DFT results

| compound | symmetry | case | method | V/N [Å³ per atom] |
|---|---|---|---|---|
| Mg$_{2}$Zr$_{3}$In$_{3}$ | C222 | - | MACE-MPA-0 (machine-learned potential) | 22.3 |
| Ba3Ag2Cd2As4 | P-3m1 | - | MACE-MPA-0 (machine-learned potential) | 28.3 |
| CsVSe3 | C2221 | - | GGA-PBEsol | 27.3 |
| TiNiCuAl | F$\bar{4}$3m | at 8 GPa | optB88-vdW | 12.5 |